Computed values

compound & case & functional & remark & interatomic potential at 0.3 Å [eV] & interatomic potential at 0.7 Å [eV] & interatomic potential at 0.8 Å [eV] & interatomic potential at 0.9 Å [eV] & interatomic potential at 1 Å [eV] & interatomic potential at 1.1 Å [eV] \\
\hline
an isolated pair of neutral Co and Zn atoms & lowest electronic state found, relative to the separate atoms & scalar-relativistic MP2 & not checked against measurements & 5539.2 & 391.2 & 240.0 & 146.5 & 88.46 & 55.27 \\